Computed values

r2SCAN+rVV10 gives the etch step (*Si)GeI3 + HCl(g) → *SiH + GeI3Cl(g) (HCl breaking the last Ge-Si back bond) on Si(111) with every top Si atom bearing a single H (1.15 nm² slab cell) a length of the newly formed Si-H bond in the product of 1.50 angstrom.